DFT results

We ran HSE06 on a silicon–silicon defect pair (Si_N–Si_N) in β-Si₃N₄ (charge +1, spin 1/2, on the N site with 3 Si at a mean 1.73 Å and the N site with 3 Si at a mean 1.73 Å, about C3 symmetry, nucleus: Si with 4 Si at 2.20 to 2.43 Å, part of the defect and with the most spin) (remark: this charge is never the stable one; the isotropic part lacks core polarization) and found that its ²⁹Si isotropic hyperfine coupling constant is -36.5 MHz and its silicon-29 dipolar hyperfine coupling constant (A∥ − A_iso)/2 is -44.6 MHz.
We ran rev-vdW-DF2 on the band of the Si-O stretch of OH bonded to Hf and Si (one mode per cell) at the reacting site after the step O-HfI3* + H2O → O-HfI2(OH)* + HI (earlier: HfI4 binds at O-H and loses I as HI) on (101)-oriented alpha-cristobalite SiO₂ with 4.9 Q3 Si-OH surface sites per nm² (simulation cell of 1.6 nm²) (remark: not checked against measurements; the product may have lower forms; less sure, as it couples to atoms that were held) and found that its integrated IR absorption intensity per cell, polarised along the surface normal is 34 km/mol.
We ran r2SCAN+rVV10 on a shorted capacitor of polar (Pca21) ZrO2 (001) between W(110) electrodes (8 cation planes thick, bcc W strained to fit the film, abrupt single-domain model, polarization counted from cubic fluorite, with 1 O removed for each outermost cation at its top interface, polarized toward the top interface, planes counted from the interface that the polarization points away from) (remark: not checked against measurements) and found that its layer-projected DOS at the Fermi energy, cation layer 1 is 0.11 per eV per cation, its layer-projected DOS at the Fermi energy, cation layer 2 is 0.0076 per eV per cation, its layer-projected DOS at the Fermi energy, cation layer 3 is 0.00051 per eV per cation, its layer-projected DOS at the Fermi energy, cation layer 4 is 9.9e-05 per eV per cation, its layer-projected DOS at the Fermi energy, cation layer 5 is 0.00059 per eV per cation and its layer-projected DOS at the Fermi energy, cation layer 6 is 0.0077 per eV per cation.
When the reaction Ni(CH2CHCH2)(Cp)* → Ni(CH2CHCH)(Cp)* + H* on Ni-terminated δ-Ni2Si(100) (axes b < a < c) precovered with 13.4 Si per nm² (A = 1.05 nm²) is calculated with harmonic transition-state theory on RPBE//rev-vdW-DF2 (remark: the surface itself rearranges; may be too fast, as any rise to the separated fragments isn't counted), the decadic logarithm of the forward rate coefficient in s⁻¹ at 200 °C is -1.9, the decadic logarithm of the forward rate coefficient in s⁻¹ at 300 °C is 0.8, the decadic logarithm of the forward rate coefficient in s⁻¹ at 400 °C is 2.7 and the log10 γ at 300 °C, γ = reaction probability per gas-surface collision is -9.6.